With hybrid DFT (HSE06), we obtain for a (001) film of Pt4NiCu4 (about 7 Å thick (on the ordered crystal's own axes)) a work function of 5.00 eV.
Calculations on a (010) slab of Ru₃TaTi₂ [Cmmm, No. 65] (13.0 Å thick layer) with GAM yield a work function of 4.29 eV.
With GAM, we obtain for the (110) surface of CaLaYAg [P4mm] (10.2 Å film) a work function of 2.88 eV.
With DFT-PBEsol, we obtain for a (110) slab of Pd₄MnTi₃ [P4/mmm, No. 123] (10.9 Å thick layer) a work function of 4.47 eV.
Calculations on a thin (001)-oriented layer of AlPt₆Y₂ (~12 Å thick, indexed on the ordered crystal's axes, outermost Pt replaced by Pd) with DFT-PBEsol yield a work function of 4.45 eV.
Calculations on the (010) surface of Pd2Se3 [Pbcn] (13.0 Å film) with DFT (r2SCAN) yield a work function of 5.54 eV.
With hybrid DFT (HSE06), we obtain for the (100) surface of AuCuZn2 [Pmmn] (8.8 Å film) a work function of 4.70 eV.
Calculations on a (001) slab of PdSrP [P2₁3, No. 198] (12.7 Å thick layer) with r²SCAN+SOC yield a work function of 3.56 eV.
With DFT (r2SCAN), we obtain for a (110) slab of AlCuCoIr [F4̄3m, No. 216] (4.1 Å thick layer) a work function of 4.74 eV.
Calculations on a (112̄0) slab of SnPd [P6₃/mmc, No. 194] (6.1 Å thick layer) with DFT-PBEsol yield a work function of 4.53 eV.
With hybrid DFT (HSE06), we obtain for a (101) slab of Fe₂ThGe₂ [I4/mmm, No. 139] (7.5 Å thick layer) (remark: doubtful: the cells may differ in a second way, such as a distortion that only some of them made, so their differences needn't come from the stated change) a work function of 4.54 eV.
Calculations on a (110) slab of Au₃Ni [P4/mmm, No. 123] (4.1 Å thick layer) with DFT-PBEsol yield a work function of 5.45 eV.
Calculations on a (110) slab of Zn₄AgBa₅ [P4/mmm, No. 123] (11.3 Å thick layer) with HSEsol yield a work function of 2.48 eV.
With hybrid DFT (HSE06), we obtain for a (001) slab of PtGeSb [P2₁/c, No. 14] (11.7 Å thick layer) a work function of 4.64 eV.
Calculations on a (112̄0) slab of ZrHf₂C₂N [P3̄m1, No. 164] (6.5 Å thick layer) with DFT (r2SCAN) yield a work function of 3.14 eV.
Calculations on a (100) slab of AlIr₂TiY [I4̄m2, No. 119] (4.0 Å thick layer) with r²SCAN+SOC yield a work function of 3.82 eV.
Calculations on a (110) slab of MnSn₂Te₄ [C2/m, No. 12] (11.7 Å thick layer) with DFT-PBEsol yield a work function of 4.70 eV.
Calculations on a (010) slab of Ga₃La₃Ge [Imm2, No. 44] (11.1 Å thick layer) with hybrid DFT (HSE06) yield a work function of 3.41 eV.
Calculations on the (110) surface of Cd4SnSe5 [I4/mmm] (11.4 Å film) with DFT (r2SCAN) yield a work function of 4.51 eV.
Calculations on a (100) slab of ordered CdSe₀.₅Te₀.₅ [P4/nmm, No. 129] (6.2 Å thick layer) with hybrid DFT (HSE06) yield a work function of 4.91 eV.
With DFT (r2SCAN), we obtain for a thin (101̄0)-oriented layer of ZnPtSr (ca. 12 Å thick, in the ordered crystal's own setting) a work function of 2.26 eV.
With DFT-PBEsol, we obtain for the (100) surface of FrNa2P [Pmmn] (7.4 Å film) a work function of 2.74 eV.
Calculations on the (110) surface of Ta2WMo3N4 [P4mm] (8.5 Å film) with DFT (r2SCAN) yield a work function of 3.66 eV.
Calculations on a thin (110)-oriented layer of PdIrNb₂ (ca. 8 Å thick, outermost niobium exchanged for tantalum) with DFT (LDA) yield a work function of 4.64 eV.